compound, method, result
CoAl(110) on Al2O3(11−20) (corundum structure), r²SCAN+rVV10, interlayer distance at the interface 1.71 Å
P-3m1 MgAl2C2(10-11) on C2/c ZnSiO3(110), r²SCAN+rVV10 with HSE06 band edges, VBO (film − the substrate) 2.88 eV; CBO (film − the substrate) -0.14 eV